* IrGaO4 (space group I41md): rev-vdW-DF2 density of states within about 0.4 eV of the Fermi level 0.412 states/eV per atom
* Sc$_6$Ni$_2$RuIr$_3$ (space group C2/m, No. 12): r2SCAN+rVV10 density of states within about 0.4 eV of the Fermi level 0.407 states/eV per atom, energy of mixing from Sc2RuIr and Sc2NiIr in the P4/mmm structure -13.58 meV/atom
* Ta$_4$Nb$_7$Mo (space group I4/mmm, No. 139): r2SCAN density of states within about 0.4 eV of the Fermi level 1.247 states/eV per atom, highest zone-centre vibration of the computed cell 216.6 cm⁻¹, energy of mixing from TaMo2 and TaNb2 in the P4/mmm structure 1.458 meV/atom
* Al$_2$Sn$_2$Se$_3$S (space group Fmm2, No. 42): AM05 density of states within about 0.4 eV of the Fermi level 0.278 states/eV per atom, energy of mixing from AlSnS2 and AlSnSe2 in the I4/mcm structure -0.312 meV/atom
* MgMn$_5$SSe$_5$ (space group Cm, No. 8): N12 (remark: not the ground state) density of states within about 0.4 eV of the Fermi level 0.715 states/eV per atom, spin polarisation near the Fermi level -18.55 %, largest spin moment on one atom 3.470 μB
* NiAu4 (space group I4/m): r2SCAN (remark: doubtful: the average over energy may be far from the value at the Fermi level itself, and can even change the other way) density of states within about 0.4 eV of the Fermi level 0.701 states/eV per atom
* Ti$_6$W$_3$NiPd$_2$ (space group Immm, No. 71): r2SCAN density of states within about 0.4 eV of the Fermi level 0.562 states/eV per atom, highest zone-centre vibration of the computed cell 304.2 cm⁻¹, energy of mixing from Ti2WNi and Ti2WPd in the Fm-3m structure 1.408 meV/atom
* TaTiRu$_{10}$ (space group Imm2, No. 44): r2SCAN density of states within about 0.4 eV of the Fermi level 1.015 states/eV per atom, highest zone-centre vibration of the computed cell 250.4 cm⁻¹, energy of mixing from TaRu5 and TiRu5 in the P-62m structure 2.522 meV/atom
* TiV$_3$C$_4$ (space group Pm$\bar{3}$m, No. 221): HSE06 density of states within about 0.4 eV of the Fermi level 0.361 states/eV per atom
* In$_6$NbSbTe$_4$ (space group C2/m, No. 12): AM05 density of states within about 0.4 eV of the Fermi level 0.502 states/eV per atom
* YSc2C2 (space group P-3m1): r2SCAN density of states within about 0.4 eV of the Fermi level 0.408 states/eV per atom, highest zone-centre vibration of the computed cell 595.4 cm⁻¹, energy of mixing from Y3C2 and Sc3C2 in the P-3m1 structure 37.65 meV/atom
* TiV$_2$Co$_6$Sn$_3$ (space group Immm, No. 71), at 16 GPa: LDA density of states within about 0.4 eV of the Fermi level 1.133 states/eV per atom, spin polarisation near the Fermi level 0.80 %, largest spin moment on one atom 0.798 μB